DFT results

When Li2TaNbO6 [R3] is calculated with PET-MAD-S 1.6 (machine-learned potential), the elastic Debye temperature is 529.5 K.
We ran PBEsol on Au4Ti [I4/m] and found that its formation energy is -0.3 eV per atom.
When Cu3Au-type LiAu3 (111) (4.6 Å thin film) is calculated with r²SCAN+D3(BJ), the work function is 4.8 eV.
When a free-standing 2D crystal of MgSbS3 is calculated with SevenNet-l3i5+D3(BJ) (machine-learned potential), the highest zone-centre vibration of the computed cell is 379.4 cm⁻¹.
We ran PBE on a Ga_Ge center (site 1 of 2) in Ge2SiN4 [Cc] (1 in every 8 substituted) and found that its lattice constant a is 6.833 Å, its lattice constant b is 9.528 Å, its lattice constant c is 5.840 Å, its mean distance from the doped site to its 4 nearest neighbours is 1.931 Å and its change in volume per atom is 0.795 %.
We ran PBE on a (001)-oriented surface of zabuyelite (Li2CO3) (5.6 Å thin film) (remark: doubtful: it includes the strain energy of another functional's geometry) and found that its surface energy is 0.2 J/m².
When a free-standing 2D crystal of P2S3 [P-1] (1 layer thick) is calculated with LDA (remark: doubtful: it includes the strain energy of another functional's geometry), the formation energy is -0.2 eV per atom.
When Ga2NAs (11-20) [P3m1] (5.4 Å thin film) is calculated with PBE, the computed band gap is 0.5 eV.
We ran PBE on YSc2N3 [Immm] and found that its bulk modulus is 181 GPa.
When a Ga_P^× center (site 2 of 4) in Ga2In5P7 [Cm] (supercell size: 28 atoms) is calculated with PBEsol, the mean outward shift of the defect site's first shell of neighbours is 0.061 Å and the largest shift of a host atom is 0.141 Å.
When bulk ZnS (2H, P63mc) is measured, the band gap is 3.91 eV (2 K, gap at Gamma). When 2H-ZnS (10-10) (16.2 Å thin film) is calculated with revPBE+D3, the computed band gap is 2.6 eV.
When NbTaHfC3 [I4mm] is calculated with PBE, the volume is 12 Å³ per atom.
When AlGdO3 [C2/m] is calculated with PBEsol, the electron effective mass is 0.90 electron masses.
We ran PBE on a V_N^× center in Hf3TiC3N [R3m] (supercell size: 32 atoms) and found that its density of states within about 0.4 eV of the Fermi level is 0.186 states/eV per atom.
When ZnHgTe2 (11-20) [P3m1] (6.8 Å thin film) is calculated with PBE, the electron affinity is 3.9 eV.
When half-Heusler RuNbSb (110) [F-43m] (4.4 Å thin film) is calculated with r2SCAN, the electron affinity is 4.1 eV.